MgCdCu2O4 [P4mm], at a pressure of 7.5 GPa by rev-vdW-DF2 → calculated band gap 0.0 eV
InGaNAs [P3m1] by DFT-HSE06 → calculated band gap 0.0 eV
Li2SrTa2Te7 [I4/mmm] by DFT-PBE → calculated band gap 0.0 eV
ZnGeO2 [Cmc21] by HSE06@PBE → calculated band gap 2.4 eV